Computed values

Calculations on Chevrel-phase lanthanum molybdenum sulfide with r²SCAN yield a PDOS(EF) of lanthanum 5d orbitals per eV per atom of La of 0.15, a PDOS(EF) of lanthanum 4f orbitals per eV per atom of La of 0.068, a PDOS(EF) of molybdenum 4d orbitals per eV per atom of Mo of 0.78 and a PDOS(EF) of sulfur 3p orbitals per eV per atom of S of 0.21. Calculations on rhombohedral O2RbYb [No. 166] with r²SCAN yield a magnetic moment on the ytterbium atom of 0.91 μ_B and a magnetic moment on the oxygen atom of 0.04 μ_B. Calculations on Li2CaTiO4 [I-42m] with r²SCAN shifted to the HSE06 gap yield a direct-transition absorption onset at α = 1 × 10⁴ cm⁻¹ of 6.46 eV, a calculated absorption threshold measured from the band-gap energy of 0.21 eV, a direct-transition absorption onset at α = 10 × 10⁴ cm⁻¹ of 6.70 eV, a direct absorption coefficient at 589 nm of 0.00 per μm and a limiting efficiency of a 0.5-micrometre-thick solar cell based on the direct absorption spectrum of 0.0 %. Calculations on hexagonal CaPd3Si2 [No. 191] with r²SCAN yield a ⟨V_Bader⟩(Ca) of 13.8 Å^3, a ⟨V_Bader⟩(Pd) of 20.1 Å^3 and a ⟨V_Bader⟩(Si) of 14.0 Å^3. With r²SCAN, we obtain for triclinic H2NpO6Y [No. 2] a shear modulus G of 28.9 GPa, an elastic modulus (E) of 70.3 GPa, a Poisson's ratio σ of 0.21, a crystallographic density Dx of 5.67 g cm⁻³, a K of 35.6 GPa and a universal anisotropy index A^U of 3.9. Calculations on SrFe(SeO4)2 [P-1] with r²SCAN+U yield a ⟨V_Bader⟩(Sr) of 17.7 Å^3, a ⟨V_Bader⟩(Fe) of 9.5 Å^3, a ⟨V_Bader⟩(Se) of 8.1 Å^3 and a ⟨V_Bader⟩(O) of 14.1 Å^3. With r²SCAN shifted to the HSE06 gap, we obtain for monoclinic AlCa3P3 [No. 14] a 589 nm refractive index for polarization 27° off the c-axis of 2.99, a refractive index for 589 nm light polarised parallel to the b-axis of 3.07 and an index of refraction at 589 nm along a principal axis tilted 36° from a of 3.10. Calculations on monoclinic O8P2PbRu [No. 12] with r²SCAN yield a magnetization M of 0.00 μ_B/atom. With r²SCAN, we obtain for monoclinic Ag5Au6Zn [No. 12] a reflectance (λ = 450 nm) of 39 %, a reflectance (λ = 550 nm) of 86 %, a reflectance (λ = 633 nm) of 93 % and a reflectance (λ = 650 nm) of 93 %. With r²SCAN, we obtain for TiRhPdAl [I-4m2] a mean interband ε″ (800–2500 nm) of 30. With r²SCAN, we obtain for pyrargyrite (silver orthothioantimonite) a S 3p-band center vs. VBM (occupied states) of -3.58 eV. With r²SCAN, we obtain for NaAuGe [Imm2] a reflectance (λ = 450 nm) of 54 %, a reflectance (λ = 550 nm) of 48 %, a reflectance (λ = 633 nm) of 50 % and a reflectance (λ = 650 nm) of 50 %.